DFT results

| Crystal | Symmetry | Functional | Result |
|---|---|---|---|
| Ti2V4Si3C3 | C2/c, monoclinic | r2SCAN | states at the Fermi level per eV per atom of its element (Ti 3d) 0.62; states at the Fermi level per eV per atom of its element (V 3d) 1.07; states at the Fermi level per eV per atom of its element (Si 3p) 0.15; states at the Fermi level per eV per atom of its element (C 2p) 0.052 |
| TlZnInF6 | Imma | r2SCAN | energy above hull 24 meV/atom; cohesive energy 3.79 eV/atom; density 5.31 g/cm³; formation energy with spin-orbit coupling -2.519 eV/atom |
| ScTiRh2 | P4/mmm, tetragonal | r2SCAN | resistivity times mean free path along worst axis 14.5 ×10⁻¹⁶ Ω m² |
| Na3Tb2TmS6 | C2/m, monoclinic | r2SCAN | volume 22.5 Å³ per atom |